First-principles data

TlPuCl4 (C2/c)
functional: r2SCAN+rVV10
formation energy per atom: -2.0 eV per atom

CuICl2 (P-1)
functional: r2SCAN+rVV10
formation energy per atom: -0.6 eV per atom

TiS2 (P6_3/mmc)
functional: r2SCAN+rVV10
formation energy per atom: -1.5 eV per atom
expt.: TiS2 (hexagonal, P-3m1): formation enthalpy = -407.1 kJ/mol (298 K)

LaCu2Ga2 (P4/nmm)
functional: DFT-r2SCAN
formation energy per atom: -0.5 eV per atom

NaSb3O4Br2 (Amm2)
functional: DFT-r2SCAN
formation energy per atom: -1.4 eV per atom

Ge2Nb2O7 (P2_1)
functional: DFT-r2SCAN
formation energy per atom: -2.2 eV per atom

Cs3Ca2I7 (I4/mmm)
functional: r2SCAN+rVV10
formation energy per atom: -1.8 eV per atom

BaSrAg2S2F2 (P4mm)
functional: DFT-r2SCAN
formation energy per atom: -2.3 eV per atom

Ba5SrAs4 (Immm)
functional: r2SCAN+rVV10
formation energy per atom: -1.2 eV per atom

MgHf2Zr2 (Cmcm)
functional: DFT-r2SCAN
formation energy per atom: 0.0 eV per atom

OsBr3Cl2 (P-1)
functional: r2SCAN+rVV10
formation energy per atom: -0.4 eV per atom

Sn4Se5S (C2/m)
functional: r2SCAN+rVV10
formation energy per atom: -0.4 eV per atom

Nb3CuN (Cmcm)
functional: DFT-r2SCAN
formation energy per atom: -0.6 eV per atom

MgGaO(BO3) (Pnma)
functional: DFT-r2SCAN
formation energy per atom: -2.6 eV per atom

AgSbOS (P2_1)
functional: DFT-r2SCAN
formation energy per atom: -0.6 eV per atom

NaCa3PtO6 (R-3c)
functional: DFT-r2SCAN
formation energy per atom: -2.3 eV per atom